Al₂PtCu in Pmmm; MACE-MPA-0 (machine-learned potential) (remark: doubtful: it relaxed to a cell whose proportions differ from the given one's by over 8%); atomic volume: 14 A^3/atom
Al₂NiCo in P4/mmm, using the CoNiZn₂ cell parameters; SevenNet-0 (machine-learned potential) (remark: doubtful: it relaxed to a cell whose proportions differ from the given one's by over 8%); wavenumber of the lowest-lying optical phonon at the Brillouin zone centre (negative if imaginary): 79.15 cm⁻¹